PBEsol run on Nb2Ni5Pd5 (space group Pmmm) finished: calculated Eg = 0.00 eV
LDA run on C₆Cl₂N₂S₄ (space group P2₁/c), 6 GPa (remark: doubtful: the gap is so narrow that the bands may be inverted) finished: harmonic average of the effective mass of holes over crystal directions = 1.093 m_e
MGGAC run on Ta₇In (space group Cmmm), 3 GPa finished: density of states within about 0.2 eV of the Fermi energy = 0.739 states/eV per atom
PBEsol run on ramsdellite TiO2 (space group Pnma) finished: electron effective mass = 2.42 m_e [experiment: TiO2 (anatase, I41/amd): electron mass 1 m_e (single crystal)]
PET-OMat-S (machine-learned potential) run on LaLuAl₂O₆ (space group P3̄m1), 10 GPa finished: cell volume per atom = 11.8 Å^3/atom
OFR2 run on MnB₂ (space group R3̄m) (remark: doubtful: it includes the strain energy of another functional's geometry) finished: formation energy from the elements = -0.30 eV per atom [experiment: MnB2 (P6/mmm): formation enthalpy -94.14 kJ/mol (298 K)]
HSE06 run on MnPdSeS₃ (space group Cm), -0.8% uniaxial deformation along [010] finished: calculated Eg = 0.00 eV
r²SCAN run on Zr₃Mo₁₃ (space group Amm2) finished: density of states within about 0.4 eV of the Fermi energy = 0.637 states/eV per atom
SCAN run on K₂PdH₃Cl (space group Amm2) finished: median optical transition energy E_med = 6.962 eV
rev-vdW-DF2 run on Mn2SnGe (space group I4mm), +3% biaxial strain in the (001) plane, other dimensions held finished: density of states within about 0.2 eV of the Fermi energy = 0.864 states/eV per atom, mean Fermi velocity ⟨vF⟩ = 1.289 10⁵ m/s
vdW-DF-C09 run on RuI3 (space group P63/mcm) finished: calculated Eg = 0.00 eV
N12 run on ZnY₂GeN₄ (space group I4̄2m) finished: single-crystal elastic constant C13 = 109.7 GPa, single-crystal elastic constant C33 = 157.8 GPa, single-crystal elastic constant C44 = 37.09 GPa, νH = 0.372, vL (polycrystal) = 5.685 km/s, transverse acoustic velocity vT in polycrystalline form = 2.563 km/s
r²SCAN run on Ba2CoAuN2 (space group Pmmm) finished: cell volume per atom = 20.4 Å^3/atom
HSE06@PBE run on Hf₂ZrGeO₈ (space group I4̄2m) finished: calculated direct band gap = 6.459 eV
rVV10 run on Nb₅Te₂ (space group I4/mmm) finished: single-crystal elastic constant C33 = 75.43 GPa, single-crystal elastic constant C44 = 8.67 GPa, νH = 0.352
PET-OMat-S (machine-learned potential) run on TiW₂Mo₄Al (space group R3m), +1% uniaxial deformation along [0001] finished: strain-induced change in total energy = 1.118 meV atom⁻¹, uniaxial stress σ (positive in tension) = 2.237 GPa